| Crystal | Case | Theory | Remark | Lower bound on the transition state's imaginary frequency [cm-1] |
|---|---|---|---|---|
| (2×1)-reconstructed Si(100) carrying one H on every dimer atom | etch step (*Si)2SiF2 + HF(g) + H2O(g) → (*Si)SiF3 + *SiH + H2O(g) (HF breaking the Si-Si back bond, with H2O as the proton's relay; once the site has reacted with 1 HF), 1.18 nm² slab cell | r2SCAN+rVV10 | - | 201 |
| amorphous SiO2 with a surface OH concentration of 4.1 per nm² | reaction O-SiPh(OMe)2* + H2O → O-SiPh(OH)(OMe)* + MeOH (co-reactant's ligand exchange; following O-H* + SiPh(OMe)3 → O-SiPh(OMe)2* + MeOH; the grafted Si is bonded to one O of the surface), in-plane supercell area 1.45 nm² | r2SCAN+rVV10 | one patch of a glass that a learned potential made | 336 |
| (OH + H)/Si0.5Ge0.5(100) (one Si–OH and one Ge–H per dimer, alternate sides of the row) | etch step (*Ge)(*GeH)(*Si)Si(OH) + H2O(g) + H2O(g) → (*GeH)(*Si)Si(OH)2 + *GeH + H2O(g) (H2O breaking the Si-Ge back bond, with a second H2O as the proton's relay), scission of the 2.39 Å bond at the Si center initially coordinated by one O (1.66 Å), one Si (2.36 Å) and two Ge (2.39, 2.47 Å), 1.22 nm² cell | r2SCAN+rVV10 | one random arrangement of the alloy | 718 |
| a-Si3N4 (NH2 areal density = 4.3 nm⁻², NH areal density = 4.3 nm⁻²) | etch step (*N)3Si(NH2) + HF(g) → (*N)2SiF(NH2) + *NH (HF breaking the Si-N back bond, with a neighbouring group of the surface as the proton's relay), Si site with initial Si-N bond lengths of 1.72, 1.75, 1.77 and 1.77 Å, cleavage of the 1.77 Å bond, 1.16 nm² surface cell | r2SCAN+rVV10 | one patch of a glass that a learned potential made; one site of one small amorphous model; the saddle covers only a later part of the step; the surface is metastable, as it has a lower form | 1481 |